Calculated properties

## trigonal ordered InSe0.75S0.25 (P3m1), P3m1 ordering, 17% unlike pairs
PBE+D3(BJ) results
theoretical VBM–CBM gap: 0.4 eV

## hexagonal magnesium tin sulfide MgSnS2 (P-6m2)
HSE03 results
theoretical VBM–CBM gap: 0.3 eV

## orthorhombic InAgClBr (Amm2), uniaxial strain ∥ [100]: -1.5%
LAK results
theoretical VBM–CBM gap: 1.7 eV

## rhombohedral lanthanum zirconium oxide La4Zr3O12 (R-3)
PBE0@PBE results
theoretical VBM–CBM gap: 6.6 eV

## orthorhombic Al2GaB3N6 (Amm2)
DFT-LDA results
theoretical VBM–CBM gap: 3.2 eV

## rhombohedral Ga3NO3 (R-3m), ε = +2% along [11-20], all other strain components zero
HSE06@PBE results
theoretical VBM–CBM gap: 2.8 eV

## Ba2ScNbO6 (P4/mmm), -3% biaxial strain in the (001) plane, other dimensions held
DFT (PBEsol) results
theoretical VBM–CBM gap: 0.5 eV

## cubic lead iron tantalum oxide Pb2FeTaO6 (Fm-3m), uniaxial strain ∥ [111]: +1%
r2SCAN meta-GGA results
remark: not the ground state
theoretical VBM–CBM gap: 1.3 eV

## tetragonal Mn-Fe-Pd-Ni compound MnFePd3Ni3 (P4mm), biaxially strained by -1% in the (001) plane
DFT-LDA results
theoretical VBM–CBM gap: 0.0 eV

## Heusler TiFe2Sn (Fm-3m), +1% biaxial strain in the (001) plane
DFT (PBE) results
theoretical VBM–CBM gap: 0.0 eV

## trigonal scandium gallium nitride Sc2GaN3 (P3m1)
DFT (PBE) results
theoretical VBM–CBM gap: 2.3 eV

## ZrHfSe2Te2, 2D slab, uniaxial ε = +6% along the shortest lattice translation
DFT (PBEsol) results
remark: doubtful: the gap is so narrow that the bands may be crossed or inverted
theoretical VBM–CBM gap: 0.0 eV